Simulation summary

With r²SCAN, we obtain for S substituting for C at the (0001) single Shockley-type stacking fault, (4,2) in Zhdanov notation, in hexagonal SiC (P63mc) (6H polytype, Zhdanov symbol read towards the Si-terminated face, charge state q = 0) (remark: not checked against measurements; the charge may not stay on the guest; a lower structure may be missing) a ΔE_seg (site adjacent to the fault plane, nearest position, negative = segregation favored) of -0.108 eV and a segregation energy at the lowest-energy site near the fault (negative = bound) of -0.433 eV. Calculations on Ru vacancy at the intrinsic (111) stacking fault of cubic Ru (Fm-3m) with r2SCAN (VASP) (remark: not checked against measurements) yield a ΔE_seg (site adjacent to the fault plane, nearest position, negative = segregation favored) of 0.037 eV and a segregation energy at the lowest-energy site near the fault (negative = bound) of -0.088 eV.